We ran PBEsol on a Ge dopant on an Al site (Ge_Al) in indium gallium aluminum phosphide (InGaAl₂P₄) (I-42m) (substituted fraction x = 1/16) and found that its substitution energy is 1.97 eV.